{"formula": "SrPdCuAsSb", "sg": "P4/nmm", "xc": "PBEsol+DMFT", "maximum PM-phase persistent d-shell moment [Bohr magnetons]": 0.018, "largest instantaneous d-electron local moment [Bohr magnetons]": 0.667, "QP mass enhancement": 1.012}
{"formula": "Ti3Ru2(101) surface", "sg": "P4/mmm", "case": "film thickness 9.0 Å", "xc": "DFT (r2SCAN)", "E_surf [J m-2]": 2.82}